Formula; Symmetry; Case; Theory; Net spin on all the Cl atoms [electrons]; Net spin on all the N atoms [electrons]; Net spin on all the O atoms [electrons]; Net spin on all the Zr atoms [electrons]
monoclinic ZrO2; P21/c; Cl on O's site next to N on O's site, charge +3, spin 1/2, on the O site with 3 Zr at a mean 2.09 Å and the O site with 3 Zr at a mean 2.09 Å, about C1 symmetry; HSE06; 0.01; 0.77; 0.22; 0.01